Crystal, Space group, Case, Functional, Calculated VBM–CBM gap [eV]
Pd2Nb, -, "thin film exposing the (110) face, around 9 Å in thickness", HSE12s, 0.0
Ag2Au4Ca, I4/mmm, -, HSE06, 0.0
Al2ZnSc2, P4/mbm, -, HSE06, 0.0
WTaN2(110) slab, Cmc21, 12.2 Å thin film, HISS, 0.0